Calculated properties

compound  symmetry  theory  result
Mo₅Ge₃(110) deposited on Bi(011̄5), coincidence cell 3  -  r²SCAN+rVV10  work of separation 1.86 J/m²; shortest distance across 2.75 Å; contact potential 0.548 eV
GaAs0.3125Sb0.6875/AlAs0.4375Sb0.5625 on GaSb(001)  -  HSE06 + spin-orbit coupling  electron barrier from the first layer into the second 0.472 eV; hole barrier from the first layer into the second 0.530 eV; calculated first layer's gap 0.300 eV; calculated second layer's gap 1.30 eV
Ni(111)/LaScO₃(100) interface  -  r²SCAN+rVV10  spacing 1.68 Å
Al(111) deposited on Ca₃BiN(110), coincidence cell 2  -  r²SCAN+rVV10  shortest distance across 2.93 Å; interface dipole 1.85 eV
Pd(111)/Nb₂O₅(110) interface  -  r²SCAN+rVV10 with HSE06 band edges  electron barrier 1.68 eV
La2AuZnGe2  Pmm2  r²SCAN+rVV10  work of adhesion to MgO(001) by r2SCAN+rVV10 0.90 J/m²
YSb(100) deposited on LaTe(100)  -  r²SCAN+rVV10  work of separation 1.40 J/m²; shortest distance across 3.15 Å; contact potential 1.25 eV
rhombohedral antimony(III) telluride  -  HSE  calculated least direct gap 0.64 eV
cubic HfO₂(110) covered by BP(110), coincidence cell 3  -  r²SCAN+rVV10 with HSE06 band edges  valence offset (film less substrate) 3.53 eV; conduction offset (film less substrate) 0.0439 eV
SnGa₂CdAs₄  I4̄, No. 82  r²SCAN  bulk modulus 63 GPa
Ir₃Fe₅  P4/mmm, No. 123  r²SCAN  mass that the first step takes up as Al 2.5 %
KSmS₂(101̄4) deposited on Sr₃BiN(110)  -  r²SCAN+rVV10  work of separation 0.683 J/m²; shortest distance across 2.19 Å; interface dipole 0.776 eV
InAlN (In content 12.5%)/AlGaN (Al content 75%) interface on a (0001) Al₀.₃₁₂₅Ga₀.₆₈₇₅N substrate  -  HSE06 + spin-orbit coupling  electron barrier from the first layer into the second 0.293 eV; calculated first layer's gap 4.40 eV; calculated second layer's gap 4.70 eV
GaF₃(101̄4) deposited on trigonal SiO₂(101̄1), coincidence cell 3  -  r²SCAN+rVV10  shortest distance across 1.59 Å
P-43m Cu3TaTe4(110) on Pn-3m Cu2O(110)  -  r²SCAN+rVV10 with HSE06 band edges  valence offset (film less substrate) -0.155 eV; conduction offset (film less substrate) -0.475 eV
NbPd₃(112) deposited on Pd₃Sn(111)  -  r²SCAN+rVV10  work of separation 3.71 J/m²; shortest distance across 2.73 Å; contact potential 0.163 eV